Simulation summary

Compound & Case & Theory & Remark & Distance from the attacked Y to the leaving O [Å] & Distance from the attacked Y to the molecule's O [Å] & Distance from the molecule's O to the transferred H [Å] & Distance from the leaving O to the transferred H [Å] \\
\hline
a-Y$_2$Si$_2$O$_7$ & reaction Y-O + H2O → Y-OH + H-O of one molecule with one Y-O bond, at one 2.37 Å bond picked as typical, with the attacked Y bonded to 7 O, and the leaving O to 1 Si and 2 Y at angles of 87° and 129° to the bond, in the product & r2SCAN+rVV10 & a learned potential made the glass; other bonds change too; the attacked bond doesn't fully break & 2.63 & 2.43 & 2.73 & 0.98 \\